Calculated properties

At the PBEsol level, Pb_Sn in UAu2Sn intermetallic in R-3m, no. 166 (1 out of 8) shows an energy of substitution of 0.61 eV.
According to r2SCAN, W2B3 in Imm2 has a lattice parameter a of 3.037 Å, a lattice constant b of 3.084 Å, a lattice parameter c of 10.38 Å, a ρ of 13.67 g cm⁻³, a mean nearest-neighbour distance of 1.986 Å and a mean nearest-neighbour distance of B of 1.781 Å.
At the PBEsol level, As_Ir in VIr3 intermetallic in Pm-3m, no. 221 (x_As = 8.33%) shows an electronic DOS in a window of about ±0.4 eV centered on the Fermi energy of 0.792 states/eV per atom, a spin polarization near the Fermi level of 20.52 %, a total magnetic moment per cell of 1.269 μ_B and a highest spin magnetic moment among all atomic sites of 0.394 μ_B.
At the SOGGA level, CaCdZn2 intermetallic in P2_1/m, no. 11 shows an electronic DOS in a window of about ±0.4 eV centered on the Fermi energy of 0.516 states/eV per atom.
According to HSE06, the indium tin oxide InSnO3 in P-31m, no. 162 has a strong-absorption onset (α = 10 μm⁻¹) of 3.956 eV, a reflectivity at 589 nm of 10.44 %, a RI at 589 nm of 1.954, an absorption index k at 589 nm of 0.000, a RI at 193 nm of 1.739 and an absorption index k at 193 nm of 0.828.
At the PBEsol level, Cu_i (q = 0) in AgCuIn4 intermetallic in Cccm, no. 66 (36-atom supercell, elemental reference states) shows a formation energy E_f of 0.81 eV.
According to BEEF-vdW, SrCa3Zn8 intermetallic in Cm, no. 8 has an electronic DOS in a window of about ±0.4 eV centered on the Fermi energy of 0.554 states/eV per atom.
At the PBEsol level, a film, in (11-20) orientation, of NiCuAl3 intermetallic (approximately 8 Å thick) shows an electronic DOS in a window of about ±0.2 eV centered on the Fermi energy of 0.488 states/eV per atom.
At the r2SCAN+D3(BJ) level, an atomically thin sheet of platinum vanadium selenide PtV2Se6 in C2/m, no. 12 (N = 2 layers) shows a cleaving energy of 0.50 J m⁻².
At the mBEEF level, Sn_Al in AuCu3-type uranium trialuminide (1 out of 24) (remark: not the ground state) shows an electronic DOS in a window of about ±0.4 eV centered on the Fermi energy of 1.425 states/eV per atom, a spin polarization near the Fermi level of 59.58 % and a highest spin magnetic moment among all atomic sites of 2.119 μ_B.
According to r2SCAN, In_Si in dihafnium silicide in I4/mcm, no. 140 (1 out of 8) has an electronic DOS in a window of about ±0.4 eV centered on the Fermi energy of 0.468 states/eV per atom.
At the PBEsol level, V_Ni (q = 0) (site 1 of 4) in FeNi9Zn2 intermetallic in P4/mmm, no. 123 (48 atoms/cell) shows an electronic DOS in a window of about ±0.4 eV centered on the Fermi energy of 1.067 states/eV per atom, a spin polarization near the Fermi level of -33.47 %, a total magnetic moment per cell of 24.48 μ_B and a highest spin magnetic moment among all atomic sites of 2.710 μ_B.
At the HSE06 level, Ge substituting for C in Si2C in I41/amd (1 in 10) shows an energy of substitution of 0.52 eV.
According to OFR2, Ag3Hg intermetallic in Pm-3m, no. 221 has an electronic DOS in a window of about ±0.4 eV centered on the Fermi energy of 0.279 states/eV per atom.
At the r2SCAN+D3(BJ) level, an atomically thin sheet of tantalum tin selenide TaSn2Se6 in C2/m, no. 12 (1 layer thick) shows a formation energy per atom of -0.48 eV/atom.
According to PBEsol+DMFT, the iridium cobalt lead oxide IrCoPbO6 in P312, no. 149 has a largest screened d-shell local moment in the paramagnetic phase of 0.074 μ_B and a largest instantaneous d-electron local moment of 1.223 μ_B.